Computed values

[r2SCAN] rhombohedral NOY2 in R-3m, (10-10) surface plane, t_film = 9.8 Å: density of states within about 0.2 eV of the Fermi energy = 0.256 states/eV per atom
[optB88-vdW] monoclinic Cu4La3Ru2 in C2/m, (110) surface plane, t_film = 7.8 Å: density of states within about 0.2 eV of the Fermi energy = 0.560 states/eV per atom